HSE gives F occupying the oxygen site in a-InGaZnO4 cooled from the melt at 270 K/ps (at an O site originally bonded to Ga at 1.82 Å, In at 2.14 Å, In at 2.32 Å, Fermi level at the conduction band minimum, against ½F2 and ½O2) (remark: a learned potential made the glass; not checked against measurements; one site in one model) a charged-state formation energy (q = +1) of -0.96 eV and a charged-state formation energy (q = -1) of 0.51 eV.
ωB97M-V//ωB97X-D3(BJ) predicts that gaseous Ir(CNMe) (name: (methyl isocyanide)iridium) has an Ir 6s weight in the hole orbital created by vertical ionization of 53 %, an Ir 5d weight in the hole orbital created by vertical ionization of 43 % and a √⟨r²⟩ of the orbital emptied upon vertical ionization of 1.5 Å.